Computed values

When a neutral Pb atom on Si's site in clean strained-Si (001) surface (2×1, +1.5% in-plane strain) (2.44 nm² cell) is calculated with RPBE//r2SCAN+rVV10 (remark: r2SCAN+rVV10 missed its lab check; includes a rearrangement of the surface), the energy change on moving the atom from the ninth to the third layer, beneath a dimer row is -0.22 eV.